Calculated properties

Boltzmann equation in PET-MAD, on a structure that the potential relaxed and DFT didn't run on HgBe4Te5 (space group P-4m2), temperature: 300 finished: mean LTC at 300 K (phonon Boltzmann equation, machine-learned force field) = 4.63 W/m-K, directionally averaged lattice thermal conductivity κL of the isotopically pure crystal at 300 K from the phonon BTE with an ML potential = 5.20 W/m-K, average fractional linewidth Γ/ω at T = 300 K from the phonon BTE with an ML potential = 1.69 %, coherence (tunnelling) conductivity normalised to total κL at 300 K (BTE, MLIP force constants) = 3.83 %, relative weight of the four-phonon channel in the scattering of phonons that carry heat, from MLIP-based Boltzmann transport at 300 K = 11.4 %, MFP below which phonons contribute 50% of κ_lat at 300 K (ML potential, BTE) = 27.1 nm
Boltzmann equation in PET-MAD, on a structure that the potential relaxed and DFT didn't run on ZnBe31O32 (space group #215), temperature: 300 finished: mean LTC at 300 K (phonon Boltzmann equation, machine-learned force field) = 81.63 W/m-K, maximum directional lattice thermal conductivity κ_lat at T = 300 K (BTE with MLIP force constants) = 81.63 W/m-K, smallest eigenvalue of κ_lat (ML potential, phonon BTE, T = 300 K) = 81.63 W/m-K, κL anisotropy (max/min) at 300 K from the phonon BTE with an ML potential = 1.00, directionally averaged lattice thermal conductivity κL of the isotopically pure crystal at 300 K from the phonon BTE with an ML potential = 83.55 W/m-K, average fractional linewidth Γ/ω at T = 300 K from the phonon BTE with an ML potential = 0.23 %
Boltzmann equation in PET-MAD, on a structure that the potential relaxed and DFT didn't run on Sr8O7S (space group Fm-3m), temperature: 300 finished: mean LTC at 300 K (phonon Boltzmann equation, machine-learned force field) = 2.84 W/m-K, maximum directional lattice thermal conductivity κ_lat at T = 300 K (BTE with MLIP force constants) = 2.84 W/m-K, smallest eigenvalue of κ_lat (ML potential, phonon BTE, T = 300 K) = 2.84 W/m-K, κL anisotropy (max/min) at 300 K from the phonon BTE with an ML potential = 1.00, directionally averaged lattice thermal conductivity κL of the isotopically pure crystal at 300 K from the phonon BTE with an ML potential = 2.85 W/m-K, average fractional linewidth Γ/ω at T = 300 K from the phonon BTE with an ML potential = 6.18 %
Boltzmann equation in PET-MAD, on a structure that the potential relaxed and DFT didn't run on ordered FeGa2.5Al0.5 (space group #4), temperature: 300 finished: mean LTC at 300 K (phonon Boltzmann equation, machine-learned force field) = 4.02 W/m-K, maximum directional lattice thermal conductivity κ_lat at T = 300 K (BTE with MLIP force constants) = 4.18 W/m-K, smallest eigenvalue of κ_lat (ML potential, phonon BTE, T = 300 K) = 3.78 W/m-K, κL anisotropy (max/min) at 300 K from the phonon BTE with an ML potential = 1.11, directionally averaged lattice thermal conductivity κL of the isotopically pure crystal at 300 K from the phonon BTE with an ML potential = 4.05 W/m-K, average fractional linewidth Γ/ω at T = 300 K from the phonon BTE with an ML potential = 1.32 %
Boltzmann equation in PET-MAD, on a structure that the potential relaxed and DFT didn't run on TlSr2LaHf4O12 (space group #6), temperature: 300 finished: mean LTC at 300 K (phonon Boltzmann equation, machine-learned force field) = 2.40 W/m-K, maximum directional lattice thermal conductivity κ_lat at T = 300 K (BTE with MLIP force constants) = 2.53 W/m-K, smallest eigenvalue of κ_lat (ML potential, phonon BTE, T = 300 K) = 2.32 W/m-K, κL anisotropy (max/min) at 300 K from the phonon BTE with an ML potential = 1.09, directionally averaged lattice thermal conductivity κL of the isotopically pure crystal at 300 K from the phonon BTE with an ML potential = 2.40 W/m-K, average fractional linewidth Γ/ω at T = 300 K from the phonon BTE with an ML potential = 3.32 %
Boltzmann equation in PET-MAD, on a structure that the potential relaxed and DFT didn't run on HfW24O50 (space group #143), temperature: 300, grain: 50 finished: mean LTC at 300 K (phonon Boltzmann equation, machine-learned force field) = 14.38 W/m-K, maximum directional lattice thermal conductivity κ_lat at T = 300 K (BTE with MLIP force constants) = 17.16 W/m-K, smallest eigenvalue of κ_lat (ML potential, phonon BTE, T = 300 K) = 13.00 W/m-K, κL anisotropy (max/min) at 300 K from the phonon BTE with an ML potential = 1.32, directionally averaged lattice thermal conductivity κL of the isotopically pure crystal at 300 K from the phonon BTE with an ML potential = 14.49 W/m-K, average fractional linewidth Γ/ω at T = 300 K from the phonon BTE with an ML potential = 0.62 %
Boltzmann equation in PET-MAD, on a structure that the potential relaxed and DFT didn't run on NaInSn3Ge2 (space group C2), temperature: 300 finished: mean LTC at 300 K (phonon Boltzmann equation, machine-learned force field) = 1.73 W/m-K, maximum directional lattice thermal conductivity κ_lat at T = 300 K (BTE with MLIP force constants) = 2.04 W/m-K, smallest eigenvalue of κ_lat (ML potential, phonon BTE, T = 300 K) = 1.45 W/m-K, κL anisotropy (max/min) at 300 K from the phonon BTE with an ML potential = 1.41, directionally averaged lattice thermal conductivity κL of the isotopically pure crystal at 300 K from the phonon BTE with an ML potential = 1.74 W/m-K, average fractional linewidth Γ/ω at T = 300 K from the phonon BTE with an ML potential = 3.71 %
Boltzmann equation in PET-MAD, on a structure that the potential relaxed and DFT didn't run on BaPbLa2Ga2O8 (space group #4), temperature: 300 finished: mean LTC at 300 K (phonon Boltzmann equation, machine-learned force field) = 1.35 W/m-K, maximum directional lattice thermal conductivity κ_lat at T = 300 K (BTE with MLIP force constants) = 1.53 W/m-K, smallest eigenvalue of κ_lat (ML potential, phonon BTE, T = 300 K) = 1.21 W/m-K, κL anisotropy (max/min) at 300 K from the phonon BTE with an ML potential = 1.27, directionally averaged lattice thermal conductivity κL of the isotopically pure crystal at 300 K from the phonon BTE with an ML potential = 1.35 W/m-K, average fractional linewidth Γ/ω at T = 300 K from the phonon BTE with an ML potential = 3.81 %
Boltzmann equation in PET-MAD, on a structure that the potential relaxed and DFT didn't run on Cs2SnTe3 (space group #64), temperature: 300 finished: mean LTC at 300 K (phonon Boltzmann equation, machine-learned force field) = 0.34 W/m-K, maximum directional lattice thermal conductivity κ_lat at T = 300 K (BTE with MLIP force constants) = 0.39 W/m-K, smallest eigenvalue of κ_lat (ML potential, phonon BTE, T = 300 K) = 0.30 W/m-K, κL anisotropy (max/min) at 300 K from the phonon BTE with an ML potential = 1.30, directionally averaged lattice thermal conductivity κL of the isotopically pure crystal at 300 K from the phonon BTE with an ML potential = 0.34 W/m-K, average fractional linewidth Γ/ω at T = 300 K from the phonon BTE with an ML potential = 4.59 %
Boltzmann equation in PET-OMat, on a structure that the potential relaxed and DFT didn't run on CsNiO2 (space group Cmce), temperature: 300 finished: mean LTC at 300 K (phonon Boltzmann equation, machine-learned force field) = 1.21 W/m-K, maximum directional lattice thermal conductivity κ_lat at T = 300 K (BTE with MLIP force constants) = 1.71 W/m-K, smallest eigenvalue of κ_lat (ML potential, phonon BTE, T = 300 K) = 0.63 W/m-K, κL anisotropy (max/min) at 300 K from the phonon BTE with an ML potential = 2.72, directionally averaged lattice thermal conductivity κL of the isotopically pure crystal at 300 K from the phonon BTE with an ML potential = 1.21 W/m-K, average fractional linewidth Γ/ω at T = 300 K from the phonon BTE with an ML potential = 5.80 %
Boltzmann equation in PET-MAD, on a structure that the potential relaxed and DFT didn't run on BeAl2S4 (space group #227), temperature: 300, grain: 20 finished: mean LTC at 300 K (phonon Boltzmann equation, machine-learned force field) = 12.91 W/m-K, maximum directional lattice thermal conductivity κ_lat at T = 300 K (BTE with MLIP force constants) = 12.91 W/m-K, smallest eigenvalue of κ_lat (ML potential, phonon BTE, T = 300 K) = 12.91 W/m-K, κL anisotropy (max/min) at 300 K from the phonon BTE with an ML potential = 1.00, directionally averaged lattice thermal conductivity κL of the isotopically pure crystal at 300 K from the phonon BTE with an ML potential = 13.01 W/m-K, average fractional linewidth Γ/ω at T = 300 K from the phonon BTE with an ML potential = 0.97 %
Boltzmann equation in PET-MAD, on a structure that the potential relaxed and DFT didn't run on PtSnS (space group #61), temperature: 300 finished: mean LTC at 300 K (phonon Boltzmann equation, machine-learned force field) = 13.91 W/m-K, maximum directional lattice thermal conductivity κ_lat at T = 300 K (BTE with MLIP force constants) = 17.33 W/m-K, smallest eigenvalue of κ_lat (ML potential, phonon BTE, T = 300 K) = 9.28 W/m-K, κL anisotropy (max/min) at 300 K from the phonon BTE with an ML potential = 1.87, directionally averaged lattice thermal conductivity κL of the isotopically pure crystal at 300 K from the phonon BTE with an ML potential = 14.47 W/m-K, average fractional linewidth Γ/ω at T = 300 K from the phonon BTE with an ML potential = 0.34 %
Boltzmann equation in PET-MAD, on a structure that the potential relaxed and DFT didn't run on Li2CuTaS4 (space group #111), temperature: 300 finished: mean LTC at 300 K (phonon Boltzmann equation, machine-learned force field) = 4.58 W/m-K, maximum directional lattice thermal conductivity κ_lat at T = 300 K (BTE with MLIP force constants) = 8.81 W/m-K, smallest eigenvalue of κ_lat (ML potential, phonon BTE, T = 300 K) = 2.46 W/m-K, κL anisotropy (max/min) at 300 K from the phonon BTE with an ML potential = 3.59, directionally averaged lattice thermal conductivity κL of the isotopically pure crystal at 300 K from the phonon BTE with an ML potential = 4.60 W/m-K, average fractional linewidth Γ/ω at T = 300 K from the phonon BTE with an ML potential = 4.90 %
Boltzmann equation in PET-MAD, on a structure that the potential relaxed and DFT didn't run on CuPO3 (space group P212121), temperature: 300 finished: mean LTC at 300 K (phonon Boltzmann equation, machine-learned force field) = 1.41 W/m-K, maximum directional lattice thermal conductivity κ_lat at T = 300 K (BTE with MLIP force constants) = 1.74 W/m-K, smallest eigenvalue of κ_lat (ML potential, phonon BTE, T = 300 K) = 1.11 W/m-K, κL anisotropy (max/min) at 300 K from the phonon BTE with an ML potential = 1.57, directionally averaged lattice thermal conductivity κL of the isotopically pure crystal at 300 K from the phonon BTE with an ML potential = 1.41 W/m-K, average fractional linewidth Γ/ω at T = 300 K from the phonon BTE with an ML potential = 3.40 %
Boltzmann equation in PET-MAD, on a structure that the potential relaxed and DFT didn't run on KNaGa2BiSb7 (space group #31), temperature: 300 finished: mean LTC at 300 K (phonon Boltzmann equation, machine-learned force field) = 0.53 W/m-K, maximum directional lattice thermal conductivity κ_lat at T = 300 K (BTE with MLIP force constants) = 1.05 W/m-K, smallest eigenvalue of κ_lat (ML potential, phonon BTE, T = 300 K) = 0.26 W/m-K, κL anisotropy (max/min) at 300 K from the phonon BTE with an ML potential = 3.97, directionally averaged lattice thermal conductivity κL of the isotopically pure crystal at 300 K from the phonon BTE with an ML potential = 0.54 W/m-K, average fractional linewidth Γ/ω at T = 300 K from the phonon BTE with an ML potential = 4.27 %
Boltzmann equation in PET-MAD, on a structure that the potential relaxed and DFT didn't run on SrCaS2 (space group R-3m), temperature: 300 finished: mean LTC at 300 K (phonon Boltzmann equation, machine-learned force field) = 7.79 W/m-K, maximum directional lattice thermal conductivity κ_lat at T = 300 K (BTE with MLIP force constants) = 8.13 W/m-K, smallest eigenvalue of κ_lat (ML potential, phonon BTE, T = 300 K) = 7.11 W/m-K, κL anisotropy (max/min) at 300 K from the phonon BTE with an ML potential = 1.14, directionally averaged lattice thermal conductivity κL of the isotopically pure crystal at 300 K from the phonon BTE with an ML potential = 7.94 W/m-K, average fractional linewidth Γ/ω at T = 300 K from the phonon BTE with an ML potential = 1.14 %